First-principles data

The (100) surface of Cs2PtF4Cl2 in I4/mmm (13.9 Å film) was studied in DFT-LDA, where its E_vac − E_VBM equals 6.74 eV.
Neutral interstitial oxygen in tetragonal Zr2AgIn in P4/mmm (32-site supercell) was studied in HSE, where its mean density of states in a window of roughly ±0.4 eV centred on E_F equals 0.612 states/eV per atom.
A substitutional chlorine impurity at the carbon site in trigonal Hf6CN in P-31c (Cl doping level: 25%) was studied in HSE03, where its mean density of states in a window of roughly ±0.4 eV centred on E_F equals 0.473 states/eV per atom.
Within r²SCAN, the orthorhombic Sr3Mg2Au3Sn(0 1 0) surface in Amm2 (13.5 Å thick) is found to have a surface energy of 0.82 J m⁻².